Computed values

When the reaction Ru(EtCp)2 → Ru(EtCp)* + EtCp* (Ru(EtCp)2 = bis(ethylcyclopentadienyl)ruthenium) at a full inhibitor layer of aniline (bound by aniline → C6H6N* + H*; 2.7 per nm²), less one molecule per cell, on bare a-Al$_2$O$_3$ (lateral cell area: 1.11 nm²) is calculated with ωB97M-V//r2SCAN+rVV10 (remark: not checked against measurements; an unconfirmed saddle; crowded by its periodic images; one patch of a glass that a learned potential made), the activation barrier (from the adsorbed state) is 4.38 eV.
When H2 adsorbed on a full inhibitor layer of butyltrihydroxysilane (bound by Si(nBu)(OH)3 → SiC4H11O3* + ½ H2; 5.6 per nm²) on clean TiN(100) surface (1.78 nm² supercell, gas pressure 10 Pa) is calculated with transition-state theory on rev-vdW-DF2//r2SCAN+rVV10 (remark: r2SCAN+rVV10 missed its lab check on layers' densities and losses), the log10 of the equilibrium fractional coverage by the intact molecule, ignoring reactions (250 °C) is -6.7.
When the reaction O-H* + HfCp(NMe2)3 → O-Hf(C5H5)(NMe2)2* + HNMe2 (HfCp(NMe2)3 = (cyclopentadienyl)tris(dimethylamido)hafnium) at a full inhibitor layer of 1-octanethiol (bound by OctSH + OH* → C8H17S* + H2O; 4.2 per nm²), less one molecule per cell, on OH-terminated amorphous HfO$_2$ (6.7 OH nm⁻²) (lateral cell area: 1.19 nm²) is calculated with r2SCAN+rVV10 (remark: a surface atom is drawn up, over an unknown barrier; one patch of a glass that a learned potential made), the Bader charge of the reacting O atom at the transition state is -1.22 e, the Bader charge of the reacting H atom at the transition state is 0.56 e, the Bader charge of the reacting Hf atom at the transition state is 2.36 e and the Bader charge of the reacting N atom at the transition state is -1.22 e.
When the reaction MoOF3* + H2 → MoHOF2* + HF on hydroxylated m-ZrO$_2$($\bar{1}$11) surface (bridging OH density 4.5 nm⁻²) with the adsorbed O-MoOF$_3$* formed by O-H* + MoOF$_4$ → O-MoOF$_3$* + HF (1.33 nm² supercell, gas pressure 10 Pa) is calculated with transition-state theory on r2SCAN+rVV10 (remark: not checked against measurements; includes a rearrangement of the surface; the saddle may be that of another motion), the log10 of the net rate per site in s⁻¹, ignoring competing reactions (150 °C) is -13.6, the log10 of the net rate per site in s⁻¹, ignoring competing reactions (250 °C) is -10.2, the log10 of the net rate per site in s⁻¹, ignoring competing reactions (350 °C) is -8.1 and the log10 of the net rate per site in s⁻¹, ignoring competing reactions (450 °C) is -6.6.